rev-vdW-DF2 run on H-transfer step from adsorbed CH2C(O)O to the Ru(10-11) surface, CH2C(O)O* → CHC(O)O* + H* finished: C-H separation at the saddle point for the dissociating bond = 1.59 Å, magnitude of the imaginary vibrational wavenumber at the saddle point, slab kept rigid = 837 1/cm, net Bader charge of the adsorbate at the transition state = -0.91 e, ZPVE correction to the forward barrier height = -0.14 eV